First-principles data

pyrochlore calcium pyroantimonate | r2SCAN+SOC (remark: The undoped crystal's own electrons and holes change the coefficient by 10 μV/K or more up to 10¹⁹ per cm³ at 600 K and up to 10²⁰ at 900 K, and the second set's often at heavier doping and lower temperature too. Those values, of which some even have their sign reversed, hang on the gap, and on giving electrons and holes the same relaxation time. r2SCAN usually makes a gap too narrow. HSE06 gives these bands a gap of 1.44 eV) | intrinsic electrical conductivity divided by the relaxation time at 600 K: 0.051 ×10¹⁸ per Ω m s | intrinsic electrical conductivity divided by the relaxation time at 900 K: 0.54 ×10¹⁸ per Ω m s
Cu2CdGeSe2S2 (space group No. 42) | r2SCAN+SOC (remark: The undoped crystal's own electrons and holes change the coefficient by 10 μV/K or more up to 10¹⁸ per cm³ at 600 K and up to 10¹⁹ at 900 K, and the second set's often at heavier doping and lower temperature too. Those values, of which some even have their sign reversed, hang on the gap, and on giving electrons and holes the same relaxation time. r2SCAN usually makes a gap too narrow. HSE06 gives these bands a gap of 1.19 eV) | intrinsic σ/τ along the a axis at 300 K: 0.00018 ×10¹⁸ per Ω m s | intrinsic σ/τ along the a axis at 600 K: 0.051 ×10¹⁸ per Ω m s | intrinsic σ/τ along the a axis at 900 K: 0.42 ×10¹⁸ per Ω m s | b-axis electrical conductivity per relaxation time σ/τ of the undoped material at 300 K: 0.00016 ×10¹⁸ per Ω m s | b-axis electrical conductivity per relaxation time σ/τ of the undoped material at 600 K: 0.049 ×10¹⁸ per Ω m s | b-axis electrical conductivity per relaxation time σ/τ of the undoped material at 900 K: 0.41 ×10¹⁸ per Ω m s
NH4AgMoS4 (space group No. 82) | r2SCAN+SOC (remark: The undoped crystal's own electrons and holes change the coefficient by 10 μV/K or more up to 10¹⁸ per cm³ at 900 K, and the second set's often at heavier doping and lower temperature too. Those values hang on the gap, and on giving electrons and holes the same relaxation time. r2SCAN usually makes a gap too narrow. HSE06 gives these bands a gap of 2.02 eV) | intrinsic σ/τ along the a axis at 900 K: 0.0015 ×10¹⁸ per Ω m s | c-axis electrical conductivity per relaxation time σ/τ of the undoped material at 900 K: 0.0041 ×10¹⁸ per Ω m s
Ge5Te4S (space group No. 44) | r2SCAN+SOC (remark: The undoped crystal's own electrons and holes change the coefficient by 10 μV/K or more up to 10¹⁹ per cm³ at 600 K and up to 10¹⁹ at 900 K, and the second set's often at heavier doping and lower temperature too. Those values hang on the gap, and on giving electrons and holes the same relaxation time. r2SCAN usually makes a gap too narrow. HSE06 gives these bands a gap of 0.47 eV) | intrinsic electrical conductivity divided by the relaxation time at 300 K: 0.012 ×10¹⁸ per Ω m s | intrinsic electrical conductivity divided by the relaxation time at 600 K: 0.49 ×10¹⁸ per Ω m s | intrinsic electrical conductivity divided by the relaxation time at 900 K: 2.4 ×10¹⁸ per Ω m s